First-principles data

Within r²SCAN with HSE06's shift, non-crystalline Si$_{0.8}$Ca$_{0.2}$O$_{0.686}$N$_{0.743}$ (remark: a learned potential made the glass) is found to have a calculated Tauc gap of 4.94 eV and a refractive index at 633 nm of 1.819.